r2SCAN+rVV10 run on β-Si3N4(0001) with 6.0 NH2 and 6.0 NH per nm², reaction N-H* + SiCl4 → N-SiCl3* + HCl (first ligand exchange), 1.50 nm² cell finished: length of the new Si-N bond in the product = 1.66 Å
r2SCAN+rVV10 run on Si(110) surface with each topmost Si atom capped by one hydrogen atom, reaction Si-H* + SiMe3(NMe2) → Si-NMe2* + SiHMe3 (SiMe3(NMe2) = (dimethylamino)trimethylsilane), 1.25 nm² cell finished: length of the new Si-N bond in the product = 1.74 Å
r2SCAN+rVV10 run on alpha-cristobalite SiO2(101) with 4.9 surface Si-H sites/nm², reaction Si-H* + SiMe3(NMe2) → Si-NMe2* + SiHMe3 (SiMe3(NMe2) = (dimethylamino)trimethylsilane), 1.63 nm² cell finished: length of the new Si-N bond in the product = 1.69 Å
r2SCAN+rVV10 run on a-Si2N2O with NH2, OH and NH surface densities of 1.7, 3.4 and 3.4 nm⁻², reaction N-H* + Si3H8 → N-SiH(SiH3)2* + H2, 1.18 nm² cell (remark: its edge-sharing tetrahedra may be unusually reactive; one patch of a glass that a learned potential made; the slab has a lower form) finished: length of the new Si-N bond in the product = 1.76 Å, length of the new H-N bond in the product = 1.01 Å